DFT results

LC-ωPBE run on Sb_2O≡Ga• centre near the interface of Al2O3 on Ga-terminated GaSb(001), 0.2 Å into the GaSb from interface 1, the upper cation-terminated (001) face of GaSb against Al2O3, total charge 0, reaction: Ga• + H2O → Ga-OH + H (remark: one path at one site in one model; the released atom ends up bonded, not free; more than one step, with one saddle converged; the reactants have a lower arrangement; not checked against measurements) finished: forward activation energy = 0.41 eV
HISS run on V_O near the SiO2/Si(001) interface, 0.1 Å into the Si from interface 1, total charge 0, reaction: Si-Si + HF → Si-F + H-Si (remark: one path at one site in one model; not checked against measurements) finished: forward activation energy = 1.67 eV, back-reaction barrier, Eb,rev = 2.24 eV, energy change of the reaction (products minus reactants) = -0.57 eV
HISS run on ordinary Al–O bond near the interface between the SiO2 film and the polar surfaces of Al0.25Ga0.75N, 0.1 Å into the amorphous SiO2 from interface 1, the metal face, (0001), of Al0.25Ga0.75N against SiO2, total charge 0, reaction: Al-O + H2O → Al-OH + H-O (remark: one path at one site in one model; may include a change elsewhere in the stack; not checked against measurements) finished: forward activation energy = 2.43 eV, back-reaction barrier, Eb,rev = 0.16 eV, energy change of the reaction (products minus reactants) = 2.27 eV
r2SCAN meta-GGA run on an O vacancy near the interface of amorphous La2O3 on amorphous SiO2, 5.9 Å into the amorphous SiO2 from interface 1, total charge 0, reaction: Si-Si + H2 → Si-H + H-Si (remark: one path at one site in one model; not checked against measurements) finished: forward activation energy = 1.95 eV, back-reaction barrier, Eb,rev = 2.62 eV, energy change of the reaction (products minus reactants) = -0.67 eV
r2SCAN meta-GGA run on an In dangling bond (backed by two P and one O) near the interface of Al2O3 on In-terminated InP(001), 0.4 Å into the InP from interface 2, the lower cation-terminated (001) face of InP against Al2O3, total charge 0, reaction: In• + HCl → In-Cl + H (remark: one path at one site in one model; the released atom ends up bonded, not free; may include a change elsewhere in the stack; not checked against measurements) finished: forward activation energy = 0.20 eV, back-reaction barrier, Eb,rev = 1.61 eV, energy change of the reaction (products minus reactants) = -1.42 eV
HISS run on O vacancy near the nitrided SiO2/4H-SiC interface (polar faces), 5.6 Å into the amorphous SiO2 from interface 1, the Si face, (0001), of 4H-SiC against nitrided SiO2, total charge 0, reaction: Si-Si + H2O → Si-OH + H-Si (remark: one path at one site in one model; may include a change elsewhere in the stack; not checked against measurements) finished: forward activation energy = 1.17 eV, back-reaction barrier, Eb,rev = 3.66 eV, energy change of the reaction (products minus reactants) = -2.49 eV
RPBE run on Si dangling bond back-bonded to three Si atoms near the HfO2/Si(001) interface, 0.7 Å into the Si from interface 2, the lower (001) face of Si against HfO2, total charge 0, reaction: among the atoms of Si-H + HCl, a step that breaks Si-H, O-H and Hf-Cl and forms Si-Cl, Hf-Cl, Hf-H and H-H (remark: one path at one site in one model; a more direct path may be much lower; not checked against measurements) finished: forward activation energy = 1.41 eV, back-reaction barrier, Eb,rev = 1.58 eV
HISS run on single O vacancy near where noncrystalline Al2O3 meets the (001) face of SnO, 1.7 Å into the amorphous Al2O3 from interface 1, total charge +1, reaction: H in the O vacancy → the vacancy + H on a nearby anion (remark: one path at one site in one model; not checked against measurements) finished: forward activation energy = 2.47 eV
HSE06 hybrid DFT run on an O vacancy near the interface of amorphous HfO2 on amorphous SiO2 (model 2), 2.6 Å into the amorphous HfO2 from interface 1, total charge 0, reaction: the O vacancy + H2 → 2 H on its cations (remark: one path at one site in one model; not checked against measurements) finished: forward activation energy = 0.62 eV
r2SCAN meta-GGA run on O vacancy near the SiO2/GaN interface, polar faces of GaN, 1.1 Å into the amorphous SiO2 from interface 2, the N face, (000-1), of GaN against SiO2, total charge 0, reaction: Si-Si + H2 → Si-H + H-Si (remark: one path at one site in one model; not checked against measurements) finished: forward activation energy = 2.45 eV, back-reaction barrier, Eb,rev = 1.79 eV, energy change of the reaction (products minus reactants) = 0.66 eV
HSE06 hybrid DFT run on an O vacancy near the interface of Al2O3 on cation-terminated In0.5Ga0.5As(001), 1.0 Å into the amorphous Al2O3 from interface 1, the upper cation-terminated (001) face of In0.5Ga0.5As against Al2O3, total charge +2, reaction: H in the O vacancy + H on a nearby anion → the vacancy + H2 (remark: one path at one site in one model; not checked against measurements) finished: forward activation energy = 0.73 eV, back-reaction barrier, Eb,rev = 0.32 eV, energy change of the reaction (products minus reactants) = 0.41 eV
RPBE run on unbroken Si-O bond near the interface between amorphous SiO2 and β-Ga2O3(-201), 1.7 Å into the amorphous SiO2 from interface 1, total charge 0, reaction: Si-O + H2 → Si-H + H-O (remark: one path at one site in one model; the bonds that change differ from those named; an end point may not be fully relaxed; more than one step, with one saddle converged; the reactants have a lower arrangement; not checked against measurements) finished: forward activation energy = 1.05 eV
r2SCAN meta-GGA run on regular network O atom close to the interface of amorphous Al2O3 on amorphous In3GaZn2O8, 2.0 Å into the amorphous Al2O3 from interface 1, total charge +1, reaction: O-H → H on another O, sought towards the channel's middle (remark: one path at one site in one model; not checked against measurements) finished: forward activation energy = 1.10 eV, back-reaction barrier, Eb,rev = 1.43 eV, energy change of the reaction (products minus reactants) = -0.32 eV
HSE06 hybrid DFT run on a Si dangling bond (backed by three N) near the interface of Si3N4 on the polar faces of Al0.25Ga0.75N, 1.0 Å into the amorphous Si3N4 from interface 2, the N face, (000-1), of Al0.25Ga0.75N against Si3N4, total charge 0, reaction: Si-H + NH3 → Si-NH2 + H2 (remark: one path at one site in one model; not checked against measurements) finished: forward activation energy = 2.08 eV, back-reaction barrier, Eb,rev = 1.27 eV, energy change of the reaction (products minus reactants) = 0.81 eV
HISS run on a Ga dangling bond (backed by three N) near the interface of HfO2 on GaN(0001), 0.7 Å into the GaN from interface 1, the Ga face, (0001), of GaN against HfO2, total charge 0, reaction: Ga-H + H2O → Ga-OH + H2 (remark: one path at one site in one model; not checked against measurements) finished: forward activation energy = 1.47 eV, back-reaction barrier, Eb,rev = 1.49 eV, energy change of the reaction (products minus reactants) = -0.02 eV
r2SCAN meta-GGA run on Si dangling bond back-bonded to three Si atoms near the HfSiO4/Si(001) interface, 0.6 Å into the Si from interface 1, the upper (001) face of Si against HfSiO4, total charge 0, reaction: Si-H + HF → Si-F + H2 (remark: one path at one site in one model; not checked against measurements) finished: forward activation energy = 1.30 eV, back-reaction barrier, Eb,rev = 1.59 eV, energy change of the reaction (products minus reactants) = -0.29 eV
HSE06 hybrid DFT run on a Si dangling bond (backed by two Si and one O) near the interface of Al2O3 on Si(001), 0.6 Å into the Si from interface 1, the upper (001) face of Si against Al2O3, total charge 0, reaction: Si-H → bare Si + H on a nearby anion (remark: one path at one site in one model; this method missed its lab check) finished: forward activation energy = 1.97 eV